- CoAgCu4 in P4mm, (110) surface, 7.3 Å film: HISS computed band gap 0.00 eV
- Ba₂O₅Y₂ (010) surface in C2/m, monoclinic, d_slab = 4.3 Å: DFT-r2SCAN CBM depth below vacuum 0.75 eV
- MgCd4S5 in I-4m2: mBEEF (remark: doubtful: it includes the strain energy of another functional's geometry) formation energy -0.93 eV/atom
- AlGa₇Se₆Te₂ in P3m1, trigonal, point defect Cl_Se (site 5 of 6), substitution level 1/18: r²SCAN+D3(BJ) length of lattice vector a 3.844 Å, unit-cell parameter c 32.54 Å, average bond length at the dopant site (3 nearest neighbors) 2.572 Å, volume change per atom 0.172 %